{"formula": "GeC3Si12", "sg": "Pm, No. 6", "xc": "DFT (PBEsol)", "mean interatomic distance between germanium and its 4 nearest neighbouring atoms [Å]": 2.329, "mean interatomic distance between carbon and its 4 nearest neighbouring atoms [Å]": 2.040}
{"formula": "SnSi4Ge4C", "sg": "Cm, No. 8", "xc": "DFT (PBE)", "mean interatomic distance between germanium and its 4 nearest neighbouring atoms [Å]": 2.465, "mean interatomic distance between carbon and its 4 nearest neighbouring atoms [Å]": 2.038}
{"formula": "HfGeSi4N8", "sg": "Pm, No. 6", "xc": "DFT (PBEsol)", "mean interatomic distance between germanium and its 4 nearest neighbouring atoms [Å]": 1.852, "mean interatomic distance between hafnium and its 4 nearest neighbouring atoms [Å]": 1.982}
{"formula": "HfZr2GeSi2N8", "sg": "Pm, No. 6", "xc": "DFT (PBE)", "mean interatomic distance between germanium and its 4 nearest neighbouring atoms [Å]": 1.878, "mean interatomic distance between zirconium and its 4 nearest neighbouring atoms [Å]": 2.070}
{"formula": "In4HfGeSi2O14", "sg": "Cm, No. 8", "xc": "DFT (r2SCAN)", "mean interatomic distance between germanium and its 4 nearest neighbouring atoms [Å]": 1.764, "mean interatomic distance between hafnium and its 4 nearest neighbouring atoms [Å]": 1.941}
{"formula": "ordered Si0.5Sn0.375Ge0.125", "sg": "Pm, No. 6", "xc": "DFT (PBE)", "mean interatomic distance between germanium and its 4 nearest neighbouring atoms [Å]": 2.578, "mean interatomic distance between tin and its 4 nearest neighbouring atoms [Å]": 2.654}
{"formula": "Si8GeC5Sn2", "sg": "Cm, No. 8", "xc": "DFT (PBE)", "mean interatomic distance between germanium and its 4 nearest neighbouring atoms [Å]": 2.264, "mean interatomic distance between carbon and its 4 nearest neighbouring atoms [Å]": 2.036}
{"formula": "SnSi5Ge6", "sg": "Cm, No. 8", "xc": "DFT (PBEsol)", "mean interatomic distance between germanium and its 4 nearest neighbouring atoms [Å]": 2.446}
{"formula": "SnSi3Ge3C", "sg": "Cm, No. 8", "xc": "DFT (r2SCAN)", "mean interatomic distance between germanium and its 4 nearest neighbouring atoms [Å]": 2.387, "mean interatomic distance between carbon and its 4 nearest neighbouring atoms [Å]": 2.090}
{"formula": "ordered Sn0.5Ge0.5Si4C", "sg": "Cm, No. 8", "xc": "DFT (PBE)", "mean interatomic distance between germanium and its 4 nearest neighbouring atoms [Å]": 2.475, "mean interatomic distance between carbon and its 4 nearest neighbouring atoms [Å]": 2.064}
{"formula": "SnSi5Ge5C", "sg": "Pm, No. 6", "xc": "DFT (r2SCAN)", "mean interatomic distance between germanium and its 4 nearest neighbouring atoms [Å]": 2.429, "mean interatomic distance between carbon and its 4 nearest neighbouring atoms [Å]": 2.083}
{"formula": "ordered V2CoNiSi0.5Ge1.5", "sg": "Fmm2, No. 42", "xc": "DFT (PBE)", "mean interatomic distance between germanium and its 4 nearest neighbouring atoms [Å]": 2.407}
{"formula": "SnGe5N8", "sg": "Pm", "xc": "DFT (PBEsol)", "mean interatomic distance between germanium and its 4 nearest neighbouring atoms [Å]": 1.854}
{"formula": "ScInGe2O7", "sg": "C2", "xc": "DFT (PBE)", "mean interatomic distance between germanium and its 4 nearest neighbouring atoms [Å]": 1.773}
{"formula": "ordered Si3.5GeSn1.5C", "sg": "Cm, No. 8", "xc": "DFT (PBE)", "mean interatomic distance between germanium and its 4 nearest neighbouring atoms [Å]": 2.368, "mean interatomic distance between carbon and its 4 nearest neighbouring atoms [Å]": 2.111}
{"formula": "Sn2Si2GeC3", "sg": "Cm", "xc": "DFT (PBE)", "mean interatomic distance between germanium and its 4 nearest neighbouring atoms [Å]": 2.386, "mean interatomic distance between carbon and its 4 nearest neighbouring atoms [Å]": 2.000}
{"formula": "ordered Sn0.125Si0.375Ge0.5", "sg": "Cm, No. 8", "xc": "DFT (r2SCAN)", "mean interatomic distance between germanium and its 4 nearest neighbouring atoms [Å]": 2.463}
{"formula": "Li2ZnGe2O6", "sg": "P2, No. 3", "xc": "DFT (PBE)", "mean interatomic distance between germanium and its 4 nearest neighbouring atoms [Å]": 1.771}
{"formula": "MgSnGe4O6", "sg": "Pmm2, No. 25", "xc": "r2SCAN+rVV10", "mean interatomic distance between germanium and its 4 nearest neighbouring atoms [Å]": 2.048}
{"formula": "ordered Si0.5Ge0.5", "sg": "Iba2, No. 45", "xc": "DFT (PBE)", "mean interatomic distance between germanium and its 4 nearest neighbouring atoms [Å]": 2.463}
{"formula": "GeSi5", "sg": "P2/m", "xc": "DFT (PBEsol)", "mean interatomic distance between germanium and its 4 nearest neighbouring atoms [Å]": 2.408}
{"formula": "HfZrTiGeO8", "sg": "P222", "xc": "DFT (r2SCAN)", "mean interatomic distance between germanium and its 4 nearest neighbouring atoms [Å]": 1.781}
{"formula": "ordered MgSi0.5Ge0.5O3", "sg": "Cm, No. 8", "xc": "DFT (PBEsol)", "mean interatomic distance between germanium and its 4 nearest neighbouring atoms [Å]": 1.764, "mean interatomic distance between silicon and its 4 nearest neighbouring atoms [Å]": 1.677}
{"formula": "SiGeN2O", "sg": "Cc, No. 9", "xc": "DFT (PBE)", "mean interatomic distance between germanium and its 4 nearest neighbouring atoms [Å]": 1.829, "mean interatomic distance between silicon and its 4 nearest neighbouring atoms [Å]": 1.716}